Simulation summary

| formula | symmetry | theory | bulk modulus B0 [GPa] |
|---|---|---|---|
| Sr2Cu2MgO2Se2 | I4/mmm | GGA-PBEsol | 80 |
| MoIr2Cu | I4/mmm | GGA-PBEsol | 311 |
| ordered Sn3.5Ge1.5Pb | P3m1 | GGA-PBEsol | 43 |
| TiWGe | P-62m | PET-OMAD-S (machine-learned potential) | 191 |
| Sr3CaZn2N3Cl3 | Cm | PET-MAD-S 1.6+D3(BJ) (machine-learned potential) | 52 |
| Hf8CN | Fm-3m | SevenNet-l3i5 (machine-learned potential) | 113 |
| Ba2HgP2 | I4/mmm | GGA-PBEsol | 30 |
| ScLiGaAl | Pmmm | GGA-PBEsol | 68 |